* Ga atom dissolved interstitially in amorphous Ga2O3, charge +3, mean over cells: r²SCAN (remark: a learned potential made the glass) Bader charge of Ga at the migration saddle point 1.92 e, transition-state total magnetic moment for migration 0.0 Bohr magnetons, nearest-neighbour distance of Ga at the migration saddle point 1.79 Å, saddle-point strain energy of the amorphous network during migration 6.88 eV
* cubic copper (Cu) in Fm-3m, randomly distributed substitutional Mo on Cu sites, 5.8 per 100 lattice sites, begun with parallel moments, atoms at rest, averaged over directions, two spin channels in parallel: PBEsol + Kubo-Greenwood (remark: spin mixing could raise it; relaxed without spin) ρ_res 89.6 μΩ-cm, specific residual resistivity of the defects ρ0/c 16 μΩ cm per % of sites
* amorphous In-Ga oxide (In:Ga = 1:5), Ga atom (neighbours O at 1.85, 1.85, 1.85 and 1.90 Å; nearest metal In at 2.95 Å; 2.27 Å from the defect) at an O vacancy with one H 3.9 Å away (charge 0; as H on metal; the missing O was bonded to 1 In and 2 Ga; the metals nearest to the vacant site are Ga at 1.8 Å, In at 1.8 Å, Ga at 2.3 Å, In at 3.3 Å and Ga at 3.5 Å): HSE06 on r2SCAN geometries (remark: not checked against measurements; a learned potential made the glass; this method's Ga and In couplings were 30 to 70% too small in two measured radicals; the isotropic part lacks core polarization; this form is never the stable one in HSE06) A_iso(⁶⁹Ga) -24.9 MHz, ⁶⁹Ga principal HFCC (smallest in magnitude) -20.0 MHz, principal value of A(⁶⁹Ga) with the second-largest magnitude -27.0 MHz, largest-magnitude ⁶⁹Ga A-tensor principal component -27.5 MHz
* single Au adatom on 3% biaxially tensile-strained Ag(111): transition-state theory on PBEsol with r2SCAN+rVV10's prefactor (remark: not checked against measurements; only a scale, as the barrier is under 3 kT) rate constant k_hop(250 °C) per path, easiest direction 1.5e+11 s⁻¹, rate constant k_hop(400 °C) per path, easiest direction 2.4e+11 s⁻¹
* amorphous In-Ga oxide (In:Ga = 3:1), In atom (with a share of the trapped electrons; neighbours O at 2.12, 2.15, 2.19 and 2.23 Å; nearest metal In at 2.91 Å; 5.06 Å from the defect) at an O vacancy holding one H (charge -1; as H on metal; the missing O was bonded to 3 In and 1 Ga; nearest metals In at 1.9 Å, In at 2.0 Å, Ga at 2.1 Å, In at 2.7 Å and Ga at 3.7 Å): HSE06 on r2SCAN geometries (remark: such values missed their lab check, which had only other elements; a learned potential made the glass; it may ionize in a larger cell; metals trap two of the electrons, and in HSE06 such forms are almost never as stable as charge +1) indium-115 quadrupolar coupling C_Q 276 MHz, electric-field-gradient (EFG) asymmetry η 0.44
* one Re adatom on pristine θ-TaN(0001) with Ta termination: rev-vdW-DF2 (remark: the same calculation in r2SCAN+rVV10 missed its lab check on metal adatoms) Ead, free-atom reference (negative for exothermic adsorption) -7.132 eV
* alpha-quartz GeO2 in P3121, Sc on Ge's site: HSE (remark: a further charge may be stable; not checked against measurements) highest stable charge q 3 e, lowest thermodynamically stable charge state -1 e
* the reaction AlH(CH3)Cl* → AlHCl* + CH3* on Al/Cu-terminated θ-CuAl2(101): rev-vdW-DF2 (remark: this method puts whole depositions too far uphill) energy change of the surface reaction, each species adsorbed on its own 0.16 eV
* ferroelectric t-KNbO3(001) (P4mm) between (001)-oriented iridium plates with no voltage across them, 16 cation planes thick, ending in NbO2 below and KO above, fcc Ir strained to fit the film, abrupt single-domain model, polarized toward the top interface, reached by spontaneous reversal from the opposite polarity, at the interface that the polarization points toward: r2SCAN+rVV10 (remark: not checked against measurements) areal density of O(film)–Ir(electrode) contacts 6.3 per nm², d_min(O_film–Ir_electrode) 2.26 Å, mean interfacial bond length between film O and electrode Ir 2.26 Å, areal density of K(film)–Ir(electrode) contacts 31.7 per nm², d_min(K_film–Ir_electrode) 2.76 Å, mean interfacial bond length between film K and electrode Ir 3.56 Å
* gas-phase reaction e + VCl3(NiPr2) → VCl3 + NiPr2⁺ + 2e with rearrangement of the cation: r2SCAN-D4//ωB97X-D3(BJ) (remark: not checked against measurements) thermodynamic energy threshold E_thr at 0 K 7.73 eV
* dissociation of adsorbed HCOOH into adsorbed HCOO and H on the Rh(111) surface precovered with 1.9 MeCp ligands per nm², 1.57 nm² cell: optB88-vdW//rev-vdW-DF2 (remark: the same calculation in rev-vdW-DF2 missed its lab check on clean surfaces' barriers) activation energy from the adsorbed reactant 0.19 eV, reverse Ea relative to isolated adsorbed products 0.99 eV
* gas-phase dissociative ionization e⁻ + BBr3(NHMe2) → BBr2(NHMe2) + Br⁺ + 2 e⁻: ωB97M-V//ωB97X-D3(BJ) (remark: not checked against measurements) thermodynamic energy threshold E_thr at 0 K 15.88 eV
* In-Ga-Zn oxide (amorphous, 10:1:1 metal atomic ratio), In atom (bonded to 4 O; to 5 O without the defect; 3.96 Å from the defect) at interstitial H (charge +1; as a hydroxyl; nearest metals In at 2.6 Å, In at 2.6 Å, Zn at 2.7 Å, In at 2.8 Å and In at 3.3 Å): LAK on r2SCAN geometries (remark: such values missed their lab check, which had only other elements; a learned potential made the glass) indium-115 quadrupolar coupling C_Q -295 MHz
* CH3(ads) on PhEt/Mo(321) (PhEt coverage 1.2 nm⁻²), 1.67 nm² cell, PhEt: ethylbenzene: optB88-vdW//rev-vdW-DF2 (remark: the same calculation in rev-vdW-DF2 missed its lab check on clean surfaces; the clean surface's cell may differ in width) ΔE_ads relative to the clean surface (positive = weaker adsorption) 0.01 eV
* ZnO (P63mc) with Mo on 1.39% of the Zn sites (5.9×10²⁰ cm⁻³), periodic array of neutral dopants, at the undoped r2SCAN lattice, site symmetry 3m: r²SCAN (remark: not checked against measurements) change in Fermi level penetration into the conduction band caused by the spin–orbit interaction (undoped host, rigid-band model, matched electron concentration) 0.001 eV
* the aqueous cleavage of the Si-N bond of SiF3-NHSiH3 (a cluster model of silicon nitride) by HF2⁻, 6 further explicit waters, etchant at 1 mol/L, associative path: ωB97M-V/SMD//B3LYP-D4 (remark: this method missed its lab check) reactant-complex free energy at 25 °C, referenced to the free reactants 33.3 kJ/mol, ΔG of the first intermediate (adduct) vs. separated reactants at 25 °C 7.4 kJ/mol, G_rel of the 2nd TS (4 H transfers, T = 25 °C, zero at isolated reactants) 12.7 kJ/mol, Gibbs energy ΔG of the 2nd intermediate (addition complex) relative to the infinitely separated reactants at 25 °C 6.5 kJ/mol, TS3 Gibbs energy vs. free reactants (2 H transfers, 25 °C) 11.6 kJ/mol, Gibbs energy ΔG at 25 °C of the third intermediate (an adduct) referenced to infinitely separated reactants -4.8 kJ/mol
* 3C-silicon carbide in F-43m, point defect Ag_Si, 3C polytype, charge 0, spin 3/2, about Td symmetry, nucleus: Si with 4 C at 1.89 Å, 5.34 Å from the atom with the most spin, mean of 12 alike: HSE (remark: the isotropic part lacks core polarization) isotropic ²⁹Si hyperfine parameter A_iso 0.50 MHz, ²⁹Si dipolar hyperfine coupling T (A∥ = a_iso + 2T) -0.05 MHz
* a single Mo adatom on two layers of pseudomorphic Ag on Pt(111): GGA-PBEsol (remark: the added element's arrangement is assumed) distance to the closest Ag atom at the transition state for the easiest surface hop 2.70 Å, hTS of the easiest hop (zero at the clean surface's outermost atom) 2.15 Å, net Bader charge at the saddle point of the lowest-energy hopping path 0.43 e, magnitude of the adatom's Hirshfeld spin moment at the transition state of the lowest-barrier hop 4.30 Bohr magnetons
* amorphous In-Ga-Zn oxide (In:Ga:Zn = 2:1:3), O atom (bonded to 1 In, 1 Ga and 1 Zn; 3.00 Å from the defect) at an O vacancy holding one H (charge -1; as H on metal; the missing O was bonded to 2 In and 2 Zn; nearest metals In at 1.4 Å, In at 2.3 Å, Zn at 2.4 Å, Zn at 3.1 Å and Zn at 3.1 Å): r²SCAN (remark: such values missed their lab check; a learned potential made the glass; it may ionize in a larger cell; metals trap two of the electrons, and in HSE06 such forms are almost never as stable as charge +1) ¹⁷O QCC (C_Q) 4.86 MHz, electric-field-gradient (EFG) asymmetry η 0.28
* the reaction 31 NiCp(NO)(g) + 31 SiHCl3(g) + 105 H2(g) → Ni31Si12(s) + 31 CpH(g) + 19 SiCl2(g) + 55 HCl(g) + 31 NH3(g) + 31 H2O(g): CCSD(T) with measured sublimation enthalpies and rev-vdW-DF2's formation energy of the solid reaction enthalpy at 298 K -47.14 eV
* reaction Hf(MeCp)N* + H* → HfN* + MeCpH* on Hf/N-terminated HfN(100), MeCpH: 1-methylcyclopentadiene: harmonic transition-state theory on optB88-vdW//rev-vdW-DF2 (remark: the same calculation in rev-vdW-DF2 missed its lab check on barriers; close to its periodic image, so may depend on the cell's size; the path's real top is probably higher; only an estimate, as no saddle converged) log10 of the forward rate coefficient in s⁻¹ per surface site at 200 °C, for unit coverages of the reactants -7.6, log10 of the forward rate coefficient in s⁻¹ per surface site at 300 °C, for unit coverages of the reactants -4.1, log10 of the forward rate coefficient in s⁻¹ per surface site at 400 °C, for unit coverages of the reactants -1.6, log10 of the backward rate constant in site⁻¹ s⁻¹ at 300 °C and unit coverages 7.9
* W_Si defect 2.6 Å beneath the Si/Ti-terminated (0001) surface of Ti5Si3: BEEF-vdW on rescaled rev-vdW-DF2 geometries (remark: the same calculation in rev-vdW-DF2 missed its lab check on pure metals; reference state: run without spin, though it may be magnetic) segregation energy E_seg with respect to the same type of site at a depth of 5.1 Å (negative if this site is favoured) -0.35 eV
* the reactant complex of the gas-phase protolysis ZrCl3F + HF → ZrCl2F2 + HCl, singlet: ωB97X-D3(BJ) hydrogen–chlorine distance for the bond that the reaction forms 2.33 Å, Mayer bond order for the hydrogen–chlorine bond established in the course of the reaction 0.06
* reduced-density amorphous InGaZnO4 (ρ = 5.53 g cm⁻³), O vacancy holding one H (charge 0; as H on metal; the missing O was bonded to 4 In; nearest metals In at 2.2 Å, In at 2.3 Å, In at 2.6 Å, In at 2.7 Å and Ga at 3.6 Å): HSE (remark: not checked against measurements; a learned potential made the glass) excess energy over the mean of the next higher and next lower charge states (positive means never the ground state) 0.65 eV